DFT results

Crystal  Symmetry  System  Functional  Remark  Result
ordered Sc0.25Al0.75N  P-43m, cubic  -  rVV10  -  reciprocal of the direction-averaged inverse hole effective mass 2.117 m_e
lead zinc selenide (PbZnSe2)  P3m1, trigonal  -  rev-vdW-DF2  -  reciprocal of the direction-averaged inverse hole effective mass 0.538 m_e
Ba2TiSnO6  Amm2  +1% uniaxial strain along [001]  PBE  doubtful  reciprocal of the direction-averaged inverse hole effective mass 1.204 m_e
β-Si3N4  -  +2.25% biaxial strain in the (11-20) plane  GFN1-xTB (tight binding)  -  reciprocal of the direction-averaged inverse hole effective mass 1.697 m_e; E_strain 12.03 meV per atom; average in-plane stress (tensile positive) 7.413 GPa
AlGe2TaO6  Fm-3m, cubic  -  AM05  doubtful  reciprocal of the direction-averaged inverse hole effective mass 0.423 m_e
SnSi5C6  C2, monoclinic  at 20 GPa  r2SCAN  -  reciprocal of the direction-averaged inverse hole effective mass 0.551 m_e
ScGaO3  Cm  -  PBE  doubtful  reciprocal of the direction-averaged inverse hole effective mass 2.748 m_e
ThO2  Fm-3m  -  LDA  -  reciprocal of the direction-averaged inverse hole effective mass 1.213 m_e
yttrium lutetium oxide (YLuO3)  P3m1, trigonal  +3% biaxial strain in the (0001) plane  PBEsol  -  reciprocal of the direction-averaged inverse hole effective mass 0.880 m_e
yttrium zinc oxide (Y2ZnO4)  R3m, rhombohedral  -4.5% biaxial strain in the (11-20) plane, other dimensions held  PBE  doubtful  reciprocal of the direction-averaged inverse hole effective mass 2.078 m_e
CuNbO3  R-3c  -  PBEsol  -  reciprocal of the direction-averaged inverse hole effective mass 2.043 m_e; modulus of rigidity (Hill average) 43.32 GPa; Young's modulus E in the Hill approximation 122.2 GPa; C11 348.6 GPa; C12 208.9 GPa; C13 174.2 GPa
ordered Sc0.5Al0.5N  R-3m, rhombohedral  -  mBJ  -  reciprocal of the direction-averaged inverse hole effective mass 0.557 m_e
Ti2Si3C5  P3m1, trigonal  -0.5% uniaxial strain along [0001]  PBE  doubtful  reciprocal of the direction-averaged inverse hole effective mass 1.827 m_e
cadmium lead oxide (CdPbO2)  P4mm, tetragonal  -  GLLB-SC  doubtful  reciprocal of the direction-averaged inverse hole effective mass 0.814 m_e
Mo4S3Se3Te2  P3m1, trigonal  -  rev-vdW-DF2  doubtful: the gap is so narrow that the bands may be inverted  reciprocal of the direction-averaged inverse hole effective mass 0.849 m_e
Cu2MnGeS4  Pmn21, orthorhombic  +1.5% shear strain between [001] and [100]  PBE  doubtful: the gap is so narrow that the bands may be inverted  reciprocal of the direction-averaged inverse hole effective mass 0.325 m_e
lead aluminum hafnium oxide (PbAl2HfO6)  P4/mmm, tetragonal  -  WC  doubtful  reciprocal of the direction-averaged inverse hole effective mass 2.469 m_e
Sr2F3Cl  R3m, rhombohedral  -  r2SCAN  doubtful  reciprocal of the direction-averaged inverse hole effective mass 2.770 m_e
In2Ga2SSe3  P3m1  -2% biaxial strain in the (0001) plane  PBE+D3(BJ)  -  reciprocal of the direction-averaged inverse hole effective mass 0.366 m_e; E_strain 6.528 meV per atom; average in-plane stress (tensile positive) -1.995 GPa
MgZn2S2Se  Imm2, orthorhombic  -  PBEsol  -  reciprocal of the direction-averaged inverse hole effective mass 0.429 m_e; modulus of rigidity (Hill average) 25.51 GPa; Young's modulus E in the Hill approximation 67.88 GPa; Hill-averaged Poisson ratio 0.331; longitudinal sound speed in the polycrystalline material 5.104 km s⁻¹
sodium hafnium tungsten oxide (Na2HfWO6)  C2, monoclinic  -  PBE  doubtful  reciprocal of the direction-averaged inverse hole effective mass 2.886 m_e
HfGeSi4N8  Pm, monoclinic  +2.4% biaxial strain in the (001) plane  GFN1-xTB (tight binding)  doubtful  reciprocal of the direction-averaged inverse hole effective mass 2.954 m_e
B3N2Sb  P31m  -  mBJ  -  reciprocal of the direction-averaged inverse hole effective mass 0.884 m_e
HfSi2O6  C222, orthorhombic  +1.8% shear strain between [100] and [010]  PBE  doubtful  reciprocal of the direction-averaged inverse hole effective mass 2.009 m_e
zirconium sulfide (ZrS2)  P63mc, hexagonal  -  PBE  -  reciprocal of the direction-averaged inverse hole effective mass 0.861 m_e
SnGe3O8  Immm  -  vdW-DF-cx  -  reciprocal of the direction-averaged inverse hole effective mass 1.369 m_e
cesium lead oxide (Cs2PbO3)  Cmc21, orthorhombic  at 1 GPa  PBEsol+D3  doubtful  reciprocal of the direction-averaged inverse hole effective mass 2.616 m_e
SrTi2SnO6  P4/mmm  -  mBJ  -  reciprocal of the direction-averaged inverse hole effective mass 0.531 m_e
yttrium gallium aluminum nitride (YGaAl2N4)  P-42m, tetragonal  -  PBE  -  reciprocal of the direction-averaged inverse hole effective mass 1.588 m_e
yttrium gallium nitride (YGaN2)  R-3m, rhombohedral  -  PBE  -  reciprocal of the direction-averaged inverse hole effective mass 0.669 m_e
GeO2  P63/mmc, hexagonal  -  LDA  doubtful  reciprocal of the direction-averaged inverse hole effective mass 1.900 m_e
ZrGeO4  P-4m2, tetragonal  -  revPBE  doubtful  reciprocal of the direction-averaged inverse hole effective mass 1.648 m_e